DFT results

Sc2GaN3 (Cmc21) | PET-OMat-S (machine-learned potential) | average volume per atom 13 Å^3/atom
GaB3As4 (P-43m, no. 215) | mBJ | hole effective mass (harmonic mean over directions) 0.232 m0
RuNi3Si8 (Pm-3m, no. 221) | PET-OMat-S (machine-learned potential) | average volume per atom 14 Å^3/atom
In3Ga3As2Sb4 (Cm) | GGA-PBE | average volume per atom 31 Å^3/atom
RuTiO4 (Cmmm, no. 65), (010) face, slab thickness = 13.3 Å | revPBE (remark: doubtful: it includes the strain energy of another functional's geometry) | surface energy per unit area 0.4 J/m²
PtCs2C2 (P-3m1, no. 164), (11-20) face, slab thickness = 8.4 Å | SevenNet-l3i5 (machine-learned potential) | surface energy per unit area 0.1 J/m²
FeBi2LaO6 (R3, no. 146) | GGA-PBEsol | maximum local spin moment 3.922 Bohr magnetons
KRbPd3Te4 (Fdd2) | MACE-MPA-0 (machine-learned potential) | E_form -0.6 eV atom⁻¹
Mo3Ag2 (C2/m), (100) surface, 6.8 Å film | DFT-LDA | average DOS within approximately ±0.2 eV of the Fermi level 1.168 states/eV per atom
Al4GaIn3O12 (R3, no. 146) | GGA-PBEsol | mass density 5.965 g cm⁻³ | average distance from each atom to its closest neighbor 1.922 Å | a-axis length 5.081 Å | c-axis length 26.67 Å | mean nearest-neighbour (NN) distance of gallium for a coordination number of 6 2.036 Å | mean nearest-neighbour (NN) distance of indium for a coordination number of 6 2.182 Å
SnHf3O8 (Immm, no. 71) | HSEsol | theoretical largest gap near EF 4.300 eV | theoretical HOMO-LUMO gap 4.300 eV
GaIn4PAs4 (I-4m2, no. 119) | GGA-PBEsol | theoretical electronic band gap 0.0 eV